1. CdZn₃Se₄O₁₂ (space group P-1, no. 2): PBE+D3 (remark: doubtful: it includes the strain energy of another functional's geometry) excess enthalpy over a mechanical mixture of Pnma CdSeO₃ and Pnma ZnSeO₃ 4.539 meV/atom